First-principles data

We ran HSE06 on a Fe–Sn defect pair (Fe(Ga)–Sn(Ga)) in wurtzite GaN in P6₃mc, No. 186 (charge 0, spin 2, about Cs symmetry, nucleus: Ga with 4 N at 1.91 to 1.98 Å, 3.27 Å from the atom with the most spin, mean of 2 alike) and found that its CQ(⁶⁹Ga) is 18.2 MHz, its η_EFG is 0.59, its N↑ − N↓ in the atom's Voronoi cell is 0.006 electrons, its integrated s spin density inside the atomic PAW sphere is 0.002 electrons, its site-projected net spin of p character (PAW sphere) is 0.002 electrons and its atomic d spin population ρd (PAW sphere) is 0.002 electrons.

We ran r²SCAN on HSE06 geometries on Be on Ga's site next to Si on Ga's site in β-Ga2O3 in C2/m (charge +1, spin 1/2, on the Ga site with 4 O at a mean 1.84 Å and the Ga site with 4 O at a mean 1.84 Å, about Cs symmetry, nucleus: Ga with 4 O at 1.83 to 1.87 Å, 3.37 Å from the atom with the most spin, mean of 2 alike) and found that its CQ(⁶⁹Ga) is 21.9 MHz and its N↑ − N↓ in the atom's Voronoi cell is 0.000 electrons.